First-principles data

crystal, symmetry, system, functional, remark, result
hydroxylated m-HfO2(-111) (2.3 terminal OH and 2.3 μ-OH per nm²), -, "band of the antisymmetric N-C stretch of CH3 bonded to N (one mode per cell) at the reacting site after the step O-H* + SiMe2(NMe2)2 → O-SiMe2(NMe2)* + HNMe2, 1.3 nm² supercell", r2SCAN+rVV10, not checked against measurements; the product may have lower forms, "integrated IR absorption intensity per cell, polarised along the surface normal 0.6 km/mol"
alpha-quartz SiO2, P3221, "C on Si's site next to interstitial F, net spin 0 μB at charge +1 and 1 μB at charge 0", DD-r2SCAN, the same atoms are lower as another defect; it has rearranged away from the named sites, "generalized coordinate change ΔQ, charge states +1/0 11.81 amu^½ Å; max. atomic displacement, +1/0 1.52 Å"
bare Ru(0001), -, "band of the symmetric C-H stretch of CH3 bonded to O (one mode per cell) at the reacting site before the step OMe* + H* → MeOH (earlier: MeOH dissociates at a bond to H), 1.0 nm² cell", DFT-PBEsol, not checked against measurements, "integrated IR absorption intensity per cell, polarised along the surface normal 18 km/mol"